Calculated properties

We ran B1WC on In2Ga6As3PSb4 [Fmm2] (remark: doubtful: it includes the strain energy of another functional's geometry) and found that its enthalpy of mixing ΔH_mix from the P-4m2 end members InGa3P2Sb2 and InGa3As2Sb2 is -0.014 meV per atom. When InGa3AsPSb2 [I212121] is calculated with LDA (remark: doubtful: it includes the strain energy of another functional's geometry), the enthalpy of mixing ΔH_mix from the P-4m2 end members InGa3P2Sb2 and InGa3As2Sb2 is -0.179 meV per atom.